Compound & Space group & System & Method & Remark & Result & measured \\
\hline
omega-tungsten diboride & - & Ga atom occupying a B lattice site (GaB) (site 1 of 3), 3.12% Ga & GGA-PBEsol & - & density of electronic states g(E) within roughly 0.4 eV on either side of the Fermi level 0.273 states/eV per atom & - \\
CuInS2 (copper indium sulfide) & Pna21, No. 33 & (010) surface, 15.5 Å film & HSE06 & - & E_vac − E_CBM 4.20 eV & CuInS2 (chalcopyrite, I-42d): electron affinity = 4.04 eV \\
Zr3VS8 & R-3m & sheet, 1 layer & r²SCAN+rVV10 & - & density of electronic states g(E) within roughly 0.2 eV on either side of the Fermi level 0.280 states/eV per atom; spin polarization around the Fermi energy 99.12 %; largest atomic spin magnetic moment 1.156 μB & - \\
NaAcPb2S4 & I4/mmm, No. 139 & - & PET-OMat-S (machine-learned potential) & - & E_form -1.20 eV/atom & - \\
La2Ir3AgGa4 & P-4m2 & - & r²SCAN & - & density of electronic states g(E) within roughly 0.4 eV on either side of the Fermi level 0.664 states/eV per atom & - \\
RaAg2SnS4 & I222, No. 23 & neutral Sn-on-S antisite defect (SnS), 32-atom cell & HSE06 & - & calculated widest band gap in the vicinity of the Fermi level 0.597 eV; calculated electronic gap between occupied and empty levels 0.501 eV & - \\
LuPtSn & P31m & - & r²SCAN & - & lattice parameter a 7.400 Å; lattice constant c 3.945 Å & - \\
Ta4AlB10 & P6/mmm & Nb substituting for Ta (site 1 of 2), 8.33% Nb & HSEsol+SOC & - & density of electronic states g(E) within roughly 0.4 eV on either side of the Fermi level 0.209 states/eV per atom & - \\
Sr2PdAl & R3m & neutral Pd vacancy, 28-atom cell, from the pure elements & HSE06 & doubtful: it includes the strain energy of another functional's geometry & energy of formation 2.46 eV & - \\
Sn2BiTaO6 & R3, No. 146 & Ga atom occupying a Sn lattice site (GaSn) (site 2 of 2), 1 in 8 & r²SCAN+rVV10 & - & net spin magnetisation per cell 1 μB; largest atomic spin magnetic moment 0.158 μB & - \\
MnHgSe2 & R-3m, No. 166 & (11-20) surface, 5.0 Å film & PBEsol+DMFT & - & largest screened d-shell local moment in the paramagnetic phase 3.621 μB; largest instantaneous d-electron local moment 3.796 μB & - \\
Ga4Al4Se7S & P3m1 & neutral Al vacancy (site 2 of 4), 48-atom cell & rVV10 & doubtful: the moment doesn't fit the electron count, so bands are partly filled on this k-mesh & net spin magnetisation per cell 0.625 μB; largest atomic spin magnetic moment 0.038 μB & - \\
KMg2Cd2As3 & R-3m, No. 166 & neutral interstitial Ar atom (Ar_i), 32-atom cell & HSE06 & - & calculated widest band gap in the vicinity of the Fermi level 0.879 eV; calculated electronic gap between occupied and empty levels 0.879 eV & - \\
In3NP2 & I-4m2, No. 119 & Ga atom occupying an In lattice site (GaIn) (next to 2 N and 2 P), 1 in 15 & r²SCAN+rVV10 & - & substitution energy -0.27 eV & - \\
HfCuGe2 & P4/nmm & - & GGA-PBEsol & - & cell volume per atom 15.9 Å³ per atom & - \\
Cs2NiCl5 & I4mm, No. 107 & (100) surface, 10.8 Å film & HSE06 & - & net magnetization 0.12 μB per atom & - \\
CeCu2Si2 & I4/mmm, No. 139 & (100) surface, 6.0 Å film & HSE06 & doubtful: the average over energy may be far from the value at the Fermi level itself, and can even change the other way & density of electronic states g(E) within roughly 0.2 eV on either side of the Fermi level 0.606 states/eV per atom & - \\
SrZrPdTe3 & P21/m, No. 11 & Sn atom occupying a Pd lattice site (SnPd), 1 in 4 & GAM & doubtful: this method may have relaxed the cell to another structure than the given one & calculated electronic gap between occupied and empty levels 0.185 eV & - \\
YPd2Ga & Pnma, No. 62 & (110) surface, 7.6 Å film & WC & - & density of electronic states g(E) within roughly 0.2 eV on either side of the Fermi level 0.533 states/eV per atom & - \\
Ba2MnO4 & I4/mmm & (100) surface, 9.8 Å film & GGA-PBEsol & not the ground state & density of electronic states g(E) within roughly 0.2 eV on either side of the Fermi level 0.313 states/eV per atom; spin polarization around the Fermi energy 99.69 %; largest atomic spin magnetic moment 2.692 μB & - \\
ScSeS & C2/m, No. 12 & (110) surface, 14.5 Å film & HSE06 & - & calculated bandgap 1.49 eV & - \\
CaFeCoC2 & I-4m2, No. 119 & (100) surface, 10.2 Å film & LDA & - & work function Φ 4.15 eV & - \\
CaScTaIr2 & I-4m2, No. 119 & - & HSE06 & doubtful: it includes the strain energy of another functional's geometry & E_form -0.69 eV/atom & - \\
ScAgSe2 & P-421m, No. 113 & - & PET-OMat-S (machine-learned potential) & - & cell volume per atom 22.1 Å³ per atom & - \\